DFT results

a-InGaZnO4 obtained at a quenching rate of 270 K ps⁻¹, In atom (bonded to 4 O; 2.98 Å from the defect) at an O vacancy holding one H (charge -1; as H on metal; the missing O was bonded to 2 In and 2 Ga; nearest metals Ga at 1.8 Å, Ga at 2.3 Å, In at 2.5 Å, Zn at 3.4 Å and In at 3.5 Å) by HSE06 on r2SCAN geometries (remark: such values missed their lab check, which had only other elements; a learned potential made the glass; the structure isn't a minimum in HSE06; it may ionize in a larger cell; metals trap two of the electrons, and in HSE06 such forms are almost never as stable as charge +1; includes a lasting rearrangement of the glass) => quadrupole coupling C_Q of ¹¹⁵In 244 MHz